With r²SCAN+rVV10, we obtain for SnAs3 (R-3m) a shear modulus μ of 27 GPa and an elastic modulus (E) of 67 GPa.

Calculations on CuBC₄N₄ (#215) with DFT (r2SCAN) yield a total magnetic moment per atom of 0.00 μB per atom.

Calculations on Ag6InSb (Pmm2) with DFT (r2SCAN) yield a volume of 18.9 Å^3/atom.

With DFT (r2SCAN), we obtain for the dilute limit of N doping in HfZr₃C₂ (#164) a heat of solution of nitrogen on the carbon sublattice of -4.23 eV, a C-site substitutional solution enthalpy of N at solute saturation of 0.13 eV and a volume change per N atom substituting for C of -2.7 Å^3.

Calculations on matlockite-type SrClF with hybrid DFT (HSE06) yield a theoretical electronic band gap of 7.34 eV.

With DFT (r2SCAN), we obtain for a (01-12)-oriented surface of Ba₃SrNb₂O₉ (#164) an ionization potential of 5.13 eV.

With DFT (r2SCAN), we obtain for a (100)-oriented surface of A15 Mo₃Si (#223) an electron work function of 4.37 eV.

Calculations on V6IrSi (Pm-3) with DFT (r2SCAN) yield a formation energy from the elements of -0.52 eV atom⁻¹.

Calculations on a (301)-oriented surface of KAlTe₂ (#140) with DFT (r2SCAN) yield a surface energy per unit area of 0.27 J/m².

Calculations on Ca₂Mg₃Ag₉ (#21) with DFT (r2SCAN) yield a theoretical density of 6.67 g/cm3, an energy relative to competing phases of 12 meV per atom, a crystal binding energy relative to isolated atoms of 2.72 eV atom⁻¹ and a DOS at EF of 0.31 per eV per atom.

With DFT (r2SCAN), we obtain for the (111) surface of Co5Al4Si (P4/mmm) a surface energy per unit area of 2.33 J/m².

With r²SCAN+rVV10, we obtain for ThW₂Si₂C (#123) a theoretical density of 11.62 g/cm3, an energy relative to competing phases of -29 meV per atom, a crystal binding energy relative to isolated atoms of 7.20 eV atom⁻¹ and a DOS at EF of 0.39 per eV per atom.

Calculations on C2N2 (Pbca) (start: r²SCAN) with GW (G₀W₀@r²SCAN) yield a theoretical electronic band gap of 8.70 eV.

With r²SCAN+rVV10, we obtain for the (110) surface of BaCuTe2 (P4/nmm) an electron work function of 4.84 eV.

Calculations on Ba₂MgB₆O₁₂ (#148) with hybrid DFT (HSE06) yield a total magnetic moment per atom of 0.00 μB per atom.

Calculations on a (210)-oriented surface of ZrTaN₂ (#123) with DFT (LDA) yield a surface energy per unit area of 2.13 J/m².